- Y2TaP3O [Immm]: HSE06 density of electronic states g(E) within roughly 0.2 eV on either side of the Fermi level 0.043 states/eV per atom, shear modulus (VRH average) 57.82 GPa, Hill-averaged Young's modulus 149.6 GPa, ν_H 0.293, speed of sound (longitudinal, polycrystalline) 5.921 km s⁻¹, polycrystalline transverse sound velocity 3.202 km s⁻¹
- CoPtPdSi3 [P4mm], at 10 GPa: PBEsol density of electronic states g(E) within roughly 0.2 eV on either side of the Fermi level 0.488 states/eV per atom
- Zr₅Tl [Cmmm], ε_biax = +1.6% in the (010) plane: r²SCAN density of electronic states g(E) within roughly 0.2 eV on either side of the Fermi level 1.143 states/eV per atom, energy relative to the unstrained structure 3.211 meV/atom, half-trace of the in-plane stress tensor (compression negative) 1.244 GPa
- TiMnGaC [P-6m2]: WC density of electronic states g(E) within roughly 0.2 eV on either side of the Fermi level 0.573 states/eV per atom, spin polarization near the Fermi level -30.16 %, maximum local spin moment 1.088 Bohr magnetons, MAE per atom (> 0 for easy axis) -0.036 meV/atom, magnetocrystalline anisotropy energy per unit volume (positive values favor an easy axis) -0.483 MJ/m³, μ_orb of the most magnetic element 0.006 Bohr magnetons
- PdNiInSn [P4mm], uniaxial [001] strain of -3.6%: HSE06 density of electronic states g(E) within roughly 0.2 eV on either side of the Fermi level 0.255 states/eV per atom, average electron speed at the Fermi level 9.545 10⁵ m/s
- Be₂Hf [P6/mmm]: HSE12s density of electronic states g(E) within roughly 0.2 eV on either side of the Fermi level 0.411 states/eV per atom, average electron speed at the Fermi level 6.615 10⁵ m/s
- Sc₂Co₂Zn [Immm]: PBEsol density of electronic states g(E) within roughly 0.2 eV on either side of the Fermi level 0.758 states/eV per atom
- ScCu₂Zn [P4/mmm]: SCAN density of electronic states g(E) within roughly 0.2 eV on either side of the Fermi level 0.451 states/eV per atom, average electron speed at the Fermi level 6.165 10⁵ m/s
- TaTiMoPd [P4mm], cell parameters taken from HfTiMoPd: r²SCAN density of electronic states g(E) within roughly 0.2 eV on either side of the Fermi level 0.757 states/eV per atom, average electron speed at the Fermi level 3.571 10⁵ m/s
- FeCu₇ [I4/mmm]: PBEsol+SOC density of electronic states g(E) within roughly 0.2 eV on either side of the Fermi level 0.608 states/eV per atom, maximum local spin moment 2.642 Bohr magnetons, maximum absolute m_orb over all atomic sites 0.076 Bohr magnetons
- W₆PtRh [P4/mmm], uniaxial [001] strain of -1%: r²SCAN density of electronic states g(E) within roughly 0.2 eV on either side of the Fermi level 0.845 states/eV per atom, energy relative to the unstrained structure 0.840 meV/atom, uniaxial stress (+ tensile, − compressive) -1.384 GPa
- Hf2ZrVN4 [Pmmm], on the lattice of Hf2ZrTiN4: r2SCAN+rVV10 density of electronic states g(E) within roughly 0.2 eV on either side of the Fermi level 0.289 states/eV per atom, spin polarization near the Fermi level 2.32 %, maximum local spin moment 2.082 Bohr magnetons
- Pd₃Si₄ [C2/m]: N12 density of electronic states g(E) within roughly 0.2 eV on either side of the Fermi level 0.339 states/eV per atom
- Ti₄RuCo₄Ni [P4/mmm], ε_biax = -1.5% in the (001) plane: PBEsol density of electronic states g(E) within roughly 0.2 eV on either side of the Fermi level 1.007 states/eV per atom, energy relative to the unstrained structure 7.854 meV/atom, half-trace of the in-plane stress tensor (compression negative) -6.168 GPa
- MoSi [P2₁3]: PBEsol density of electronic states g(E) within roughly 0.2 eV on either side of the Fermi level 0.673 states/eV per atom, shear modulus (VRH average) 124.1 GPa, Hill-averaged Young's modulus 315.2 GPa, elastic constant C11 400.0 GPa, elastic constant C12 142.8 GPa, elastic constant C44 121.2 GPa
- KReBr6 [R-3], -3% biaxial strain in the (0001) plane, other dimensions held: PBEsol density of electronic states g(E) within roughly 0.2 eV on either side of the Fermi level 0.497 states/eV per atom, spin polarization near the Fermi level 99.35 %, maximum local spin moment 1.437 Bohr magnetons, energy relative to the unstrained structure 7.620 meV/atom, half-trace of the in-plane stress tensor (compression negative) -1.272 GPa
- Mg₂Y₆N [Fm3̄m], (001) in-plane biaxial strain of -2.4%, no out-of-plane cell relaxation: PBEsol+D3(BJ) density of electronic states g(E) within roughly 0.2 eV on either side of the Fermi level 1.127 states/eV per atom, energy relative to the unstrained structure 12.68 meV/atom, half-trace of the in-plane stress tensor (compression negative) -3.534 GPa
- LaNiGaSi [Cmcm]: HSE06 density of electronic states g(E) within roughly 0.2 eV on either side of the Fermi level 0.399 states/eV per atom, shear modulus (VRH average) 58.88 GPa, Hill-averaged Young's modulus 147.3 GPa, ν_H 0.251, speed of sound (longitudinal, polycrystalline) 5.215 km s⁻¹, polycrystalline transverse sound velocity 3.006 km s⁻¹
- In₃AuAl₃Ge₂ [P6̄2m], (101̄0) in-plane biaxial strain of +2.4%, no out-of-plane cell relaxation: r2SCAN+SOC density of electronic states g(E) within roughly 0.2 eV on either side of the Fermi level 0.360 states/eV per atom
- NbAg₂ [P6/mmm]: r²SCAN density of electronic states g(E) within roughly 0.2 eV on either side of the Fermi level 0.287 states/eV per atom, average electron speed at the Fermi level 5.184 10⁵ m/s
- VW₂ [I4/mmm]: LDA density of electronic states g(E) within roughly 0.2 eV on either side of the Fermi level 0.419 states/eV per atom, average electron speed at the Fermi level 7.515 10⁵ m/s
- B11 TiAu [P4/nmm], ε_biax = +1% in the (001) plane: HSE06 density of electronic states g(E) within roughly 0.2 eV on either side of the Fermi level 0.399 states/eV per atom, average electron speed at the Fermi level 5.697 10⁵ m/s
- Ta₅VSi₄ [P4/m]: optPBE-vdW density of electronic states g(E) within roughly 0.2 eV on either side of the Fermi level 0.668 states/eV per atom
- Ca2Au4AgSn3 [P-4m2]: PBEsol+SOC density of electronic states g(E) within roughly 0.2 eV on either side of the Fermi level 0.443 states/eV per atom
- Hf₄Co₂NiPt [Pm]: r²SCAN density of electronic states g(E) within roughly 0.2 eV on either side of the Fermi level 0.671 states/eV per atom
- Sc₄PtNi₂Sn [R3̄m], cell parameters taken from Sc₄PtNi₂Ga: r2SCAN+rVV10 density of electronic states g(E) within roughly 0.2 eV on either side of the Fermi level 0.629 states/eV per atom
- HfTaS2Se2 [C2/m], -0.75% biaxial strain in the (100) plane: r2SCAN+D3(BJ) density of electronic states g(E) within roughly 0.2 eV on either side of the Fermi level 0.338 states/eV per atom, energy relative to the unstrained structure 1.469 meV/atom, half-trace of the in-plane stress tensor (compression negative) -1.370 GPa
- HfGe [Immm], on the lattice of TaGe: r²SCAN density of electronic states g(E) within roughly 0.2 eV on either side of the Fermi level 0.809 states/eV per atom, average electron speed at the Fermi level 4.179 10⁵ m/s
- YNiGe [P6₃/mmc], cell parameters taken from LaNiGe: PBEsol+SOC density of electronic states g(E) within roughly 0.2 eV on either side of the Fermi level 0.964 states/eV per atom, maximum local spin moment 0.000 Bohr magnetons
- EuAg₂Ga₂ [I4/mmm]: PBEsol+U+SOC density of electronic states g(E) within roughly 0.2 eV on either side of the Fermi level 0.597 states/eV per atom, maximum local spin moment 6.699 Bohr magnetons, maximum absolute m_orb over all atomic sites 0.056 Bohr magnetons
- Hf₃ZrC₃N [Amm2]: r²SCAN density of electronic states g(E) within roughly 0.2 eV on either side of the Fermi level 0.157 states/eV per atom
- Cu6Sn [R-3m]: optB88-vdW density of electronic states g(E) within roughly 0.2 eV on either side of the Fermi level 0.286 states/eV per atom